Compound, Space group, Theory, Formation energy [eV/atom]
LaNi2PtB, "Imma, no. 74", r2SCAN, -0.67